DFT results

SnO$_{2}$ in the amorphous state, reaction Sn-O + NH3 → Sn-NH2 + H-O of one molecule with one Sn-O bond, at one 2.06 Å bond picked as typical, with the attacked Sn bonded to 5 O, and the leaving O to 3 Sn at angles of 119° and 131° to the bond, at the transition state by r2SCAN+rVV10 (remark: a learned potential made the glass; other bonds change too) → Bader charge on Sn at the site of attack 2.51 e, q$_{Bader}$(leaving O) -1.30 e, Bader charge of the nitrogen from the molecule -1.48 e, Bader charge q(H) of the transferred atom 0.60 e